Simulation summary

bcc W Σ5 (310)[001] symmetrical tilt grain boundary with Ti impurity, solute on the W site 1.2 Å away from the interface plane, boundary area of 0.79 nm² per solute atom | DFT (r2SCAN) (remark: this method missed its lab check) | segregation energy from a substitutional site in bulk W (negative if bound) 0.09 eV